Simulation summary

Calculations on tetrakis(dimethylamido)hafnium adsorbed on a full inhibitor layer of 1,2,4-triazole (bound by triazole → C2H2N3* + ½ H2; 5.4 per nm²) on bare Cu(111) (1.48 nm² cell) with r²SCAN+rVV10 yield a shortest hafnium–nitrogen distance, from the molecule to an inhibitor of 2.33 Å, a z(Hf, precursor) − z(top heavy atom, undisturbed layer) of 1.9 Å and a net Bader charge on the adsorbed molecule of 0.81 e. Calculations on tetrakis(dimethylamido)hafnium adsorbed on a full inhibitor layer of aniline (bound by aniline → aniline*; 1.8 per nm²) on clean Pt(111) surface (1.67 nm² supercell) with r²SCAN+rVV10 yield a shortest hafnium–nitrogen distance, from the molecule to an inhibitor of 2.50 Å, a z(Hf, precursor) − z(top heavy atom, undisturbed layer) of 2.4 Å and a net Bader charge on the adsorbed molecule of 0.01 e. Calculations on tetraisopropoxohafnium adsorbed on a full inhibitor layer of bis(dimethylamino)dimethylsilane (bound by SiMe2(NMe2)2 + H* → SiC4H12N* + C2H7N; 2.1 per nm²) on a-SiO₂ (4.1 OH/nm²) (1.45 nm² supercell) with r²SCAN+rVV10 (remark: one patch of a glass that a learned potential made; the slab has a lower form) yield a shortest hafnium–nitrogen distance, from the molecule to an inhibitor of 2.53 Å, a z(Hf, precursor) − z(top heavy atom, undisturbed layer) of 2.3 Å and a net Bader charge on the adsorbed molecule of -0.05 e. With r²SCAN+rVV10, we obtain for HfCl4 adsorbed on a full inhibitor layer of 1,2,4-triazole (bound by triazole + NH2* → C2H2N3* + NH3; 3.4 per nm²), less one molecule per cell, on amorphous Si3N4 with 4.3 NH2 and 4.3 NH per nm² (1.16 nm² cell) (remark: one patch of a glass that a learned potential made; the slab has a lower form) a shortest hafnium–nitrogen distance, from the molecule to an inhibitor of 2.36 Å, a z(Hf, precursor) − z(top heavy atom, undisturbed layer) of 0.4 Å and a net Bader charge on the adsorbed molecule of -0.11 e.